Computed values

| Compound | Space group | Theory | Calculated Eg [eV] |
|---|---|---|---|
| Ca₂NiRhO₆ | No. 12 | r²SCAN+U | 0.35 |
| K₆TlBr₈ | No. 162 | HSE06 | 0.79 |
| RaSnTeO₆ | No. 149 | HSE06 | 4.35 |
| AuGaS2 | Fdd2 | HSE06 | 2.59 |